Task: estimate the r2SCAN+rVV10 result for a surface O atom (bonded to H and 2 Al, and to Si of the adsorbate; donating 2 H bonds to O; 0.1 Å above the adsorbate-free surface's top heavy atom) beside intact adsorbed SiH2 on hydroxylated (0001) surface of α-Al2O3 with a bridging OH density of 15.3 nm⁻² (surface coverage 0.73 nm⁻²).
Answer: bond length O-H 0.99 Å, shortest bond length O-Al 1.90 Å, longest bond length O-Al 2.15 Å, bond length O-Si (to the adsorbate) 1.87 Å and shortest hydrogen-bond length from H to its acceptor (donated to O) 1.91 Å

Q: What does r2SCAN+rVV10 give for a surface O atom (bonded to H and Si, and to Hf of the adsorbate; level with the adsorbate-free surface's top heavy atom) beside the adsorbed product of the step O-HfBr3* + H2O → O-HfBr2(OH)* + HBr (earlier: HfBr4 binds at O-H and loses Br as HBr) on (101)-oriented α-cristobalite SiO2 with a single-silanol surface concentration of 4.9 × 10¹⁴ cm⁻² (surface coverage 0.61 nm⁻²) (remark: the product may have lower forms)?
A: The bond length O-H is 0.96 Å, the bond length O-Si is 1.65 Å and the bond length O-Hf (to the adsorbate) is 2.45 Å.

Task: estimate the r2SCAN+rVV10 result for an O atom (bonded to H and C, and to Hf of the surface; donating an H bond to O) of intact adsorbed iPrOH on clean (-111) face of HfO2 in the monoclinic phase (surface coverage 0.76 nm⁻²).
Answer: bond length O-H 1.04 Å, bond length O-C 1.45 Å, bond length O-Hf (to the surface) 2.21 Å, hydrogen-bond length from H to its acceptor (donated to O) 1.50 Å and height above the adsorbate-free surface's top heavy atom 0.7 Å

Q: What does r2SCAN+rVV10 give for a surface O atom (bonded to H and Zr, and to Si of the adsorbate; 0.9 Å above the adsorbate-free surface's top heavy atom) beside reacted SiHCl3 (split into Cl2HSi (on O and Zr) and Cl (on Zr)) on OH-terminated m-ZrO2(-111) (4.5 bridging OH nm⁻²) (surface coverage 0.75 nm⁻²) (remark: other products may be lower)?
A: The bond length O-H is 0.96 Å, the bond length O-Zr is 2.27 Å and the bond length O-Si (to the adsorbate) is 1.75 Å.

Q: What does r2SCAN+rVV10 give for an O atom (bonded to H and C, and to Al of the surface; donating an H bond to O) of intact adsorbed hexafluoroacetylacetone (enol) on clean NiAl(110) slab (surface coverage 1.08 nm⁻²)?
A: The bond length O-H is 1.00 Å, the bond length O-C is 1.48 Å, the bond length O-Al (to the surface) is 1.89 Å, the hydrogen-bond length from H to its acceptor (donated to O) is 1.71 Å and the height above the adsorbate-free surface's top heavy atom is 1.8 Å.

Task: estimate the r2SCAN+rVV10 result for a surface O atom (bonded to H and 2 Zn; accepting an H bond from O; 0.1 Å above the adsorbate-free surface's top heavy atom) beside the adsorbed product of the step O-H* + Hf(NMe2)4 → O-Hf(NMe2)3* + HNMe2 on hydroxylated wurtzite ZnO(0001) (5.6 bridging OH/nm²) (surface coverage 0.92 nm⁻²) (remark: the slab has an unscreened polarization field; the product may have lower forms).
Answer: bond length O-H 0.96 Å, shortest bond length O-Zn 2.08 Å, longest bond length O-Zn 2.11 Å and hydrogen-bond length from H to its acceptor (accepted from O) 1.73 Å

Task: estimate the r2SCAN+rVV10 result for an O atom (in C2H2F3O2; bonded to H and C) of reacted CF3COOH (turned into C2H2F3O2 (with H from the slab, on Ru)) on Ru(0001), with a full layer of H in fcc hollows (coverage 0.99 per nm²) (remark: other products may be lower).
Answer: bond length O-H 0.97 Å, bond length O-C 1.38 Å and height above the adsorbate-free surface's top heavy atom 3.4 Å

Task: estimate the r2SCAN+rVV10 result for a surface O atom (bonded to H and Ga, and to In of the adsorbate; donating an H bond to O; 1.7 Å below the adsorbate-free surface's top heavy atom) beside the adsorbed product of the step O-In(NMe2)2* + H2O → O-In(NMe2)(OH)* + HNMe2 (earlier: In(NMe2)3 monomer binds at O-H and loses NMe2 as HNMe2) on InGaZnO4 (amorphous, 6.9 surface OH per nm²) (surface coverage 0.86 nm⁻²) (remark: one small patch, and a learned potential made the glass; the surface is metastable, as it has a lower form; the product may have lower forms).
Answer: bond length O-H 0.98 Å, bond length O-Ga 2.03 Å, bond length O-In (to the adsorbate) 2.09 Å and hydrogen-bond length from H to its acceptor (donated to O) 1.80 Å